Simulation summary

In3Ga2P4As (space group Cm), Si substituting for P (site 2 of 4), 1 in 12 / PBE / lattice parameter along the a axis: 7.129 Å / b: 4.118 Å / c: 17.09 Å / average bond length at the dopant site (4 nearest neighbors): 2.495 Å / relative change in volume per atom: 0.053 %
YNbO4 (space group P2/c, #13) / PBE (remark: doubtful: it includes the strain energy of another functional's geometry) / E_form: -3.2 eV/atom
ordered Hf0.8Zr0.2Se2 (space group C2/m, #12), two-dimensional structure, layer number N = 1 / r²SCAN+D3(BJ) / mean nearest-neighbor separation: 2.667 Å / thickness excluding van der Waals radii: 3.119 Å / lattice parameter along the a axis: 6.511 Å / b: 18.80 Å
ordered In0.5Al0.25Ga0.25S0.75Se0.25 (space group Pm, #6) / PBEsol / mass density: 4.741 g/cm^3 / mean nearest-neighbor separation: 2.443 Å / lattice parameter along the a axis: 4.460 Å / b: 3.817 Å / c: 10.32 Å / angle β between the conventional lattice vectors a and c: 90.16 °